| Formula | Symmetry | Theory | Highest Γ-point phonon frequency including LO–TO splitting [cm⁻¹] |
|---|---|---|---|
| cobalt aluminum oxide | Fd-3m | r²SCAN+U+rVV10, with HSE06's ε∞ | 837 |
| nickel tantalate | P42/mnm | r²SCAN+U, with HSE06's ε∞ | 886 |